Q: What does HSE06 give for Cs3Fe2Br9 [P63/mmc]?
A: The electronic dielectric constant is 3.62, the index of refraction is 1.90, the double refraction is 0.035, the sub-bandgap reflectance is 0.097 and the electronic polarizability αe is 50.8 Å³ per formula unit.

Task: estimate the r²SCAN+rVV10 and r²SCAN result for Al2Mg2Te2S3 [P-3m1].
Answer: electron–LO-phonon coupling constant αe 1.01, stabilisation energy of the electron polaron 39 meV, electron polaron effective mass 0.42 m0 and mean polar LO phonon energy 38 meV

Task: estimate the r²SCAN+rVV10 result for Ho(C2O4)F·4H2O [C2/c] (remark: has imaginary modes).
Answer: softest phonon mode frequency (negative if unstable) -79 1/cm, maximum phonon frequency 3679 1/cm and frequency of the uppermost LO branch as q → 0 3679 1/cm

Task: estimate the r²SCAN + spin-orbit coupling result for electrons in ErVO4 [I41/amd].
Answer: thermopower at 900 K for a doping level of 1e+18 cm⁻³ -663 μV/K, thermopower at 900 K for a doping level of 1e+19 cm⁻³ -465 μV/K, thermopower at 900 K for a doping level of 1e+20 cm⁻³ -271 μV/K and thermopower at 900 K for a doping level of 1e+21 cm⁻³ -105 μV/K

Q: What does r²SCAN+U+rVV10 give for TiRbBr3 [P-1]?
A: The vibrational Helmholtz free energy at 50 K is 18 meV per atom, the vibrational Helmholtz free energy at 100 K is 10 meV per atom, the vibrational Helmholtz free energy at 200 K is -22 meV per atom, the vibrational Helmholtz free energy at 298 K is -64 meV per atom, the vibrational Helmholtz free energy at 600 K is -240 meV per atom and the vibrational Helmholtz free energy at 1000 K is -533 meV per atom.

Q: What does r²SCAN + spin-orbit coupling give for Li2KAs [Pmmn]?
A: The undoped electrical conductivity over relaxation time along the a axis at 600 K is 5.8e-05 ×10¹⁸ per Ω m s, the undoped electrical conductivity over relaxation time along the a axis at 900 K is 0.0046 ×10¹⁸ per Ω m s, the intrinsic σ/τ along b at 600 K is 4.8e-05 ×10¹⁸ per Ω m s, the intrinsic σ/τ along b at 900 K is 0.0041 ×10¹⁸ per Ω m s, the intrinsic c-axis conductivity per unit relaxation time (σc/τ) at T = 600 K is 3.3e-05 ×10¹⁸ per Ω m s and the intrinsic c-axis conductivity per unit relaxation time (σc/τ) at T = 900 K is 0.0030 ×10¹⁸ per Ω m s.

Q: What does r²SCAN+U give for VMnMg6O8 [P4/mmm] (at 300 K)?
A: The κph is 27 W/(m·K), the lattice thermal conductivity κl in the absence of isotopic disorder is 28 W/(m·K), the lattice thermal conductivity at a grain size of 100 nm is 13 W/(m·K), the lattice thermal diffusivity is 8.1 mm²/s, the volumetric specific heat at constant volume is 3.28 MJ/(m³ K) and the heat-capacity-weighted anharmonic linewidth-to-frequency ratio in percent is 1.0.

Q: What does r²SCAN+rVV10 give for In2BaTe2Se2 [Cccm] (remark: without LO-TO splitting)?
A: The highest phonon wavenumber at q = 0 (without LO–TO splitting) is 224 1/cm.